Simulation summary

Within HSE06 (partly with r2SCAN force constants) + T-matrix and Boltzmann transport, hydrogen on the oxygen site (H_O) in beta-gallium sesquioxide (space group C2/m) (threefold-coordinated O site with two tetrahedral Ga neighbors, +1 charge state, free-carrier scattering neglected, defect concentration 1×10²⁰ cm⁻³, T = 300 K, RTA) (remark: the same calculation in r2SCAN missed its lab check on dopants that give free carriers; the defect's scattering is probably a little low) is found to have a frequency up to which the spectral thermal conductivity integrates to 50% of κ_lat of 2.1 THz and a phonon MFP at 50% thermal conductivity accumulation of 77 nm.